Computed values

r²SCAN run on rhombohedral Sc2Mg3Ag3 (R3m) finished: product of resistivity and electron mean free path along the least favourable axis = 15.0 ×10⁻¹⁶ Ω m²
r²SCAN+rVV10 run on orthorhombic Eu5Sn2As6 (Pbam) finished: imaginary part of the interband dielectric function at 3 eV = 12, imaginary part of the interband dielectric function at 5 eV = 9.8
r²SCAN+U run on orthorhombic terbium orthoferrite (TbFeO3) (Pnma) finished: average atomic basin volume of terbium from Bader analysis = 13.3 Å³, average atomic basin volume of iron from Bader analysis = 7.3 Å³, average atomic basin volume of oxygen from Bader analysis = 12.0 Å³
r²SCAN+rVV10 run on triclinic RbPuSn2Br8 (P-1) finished: atomic volume = 35.2 Å3/atom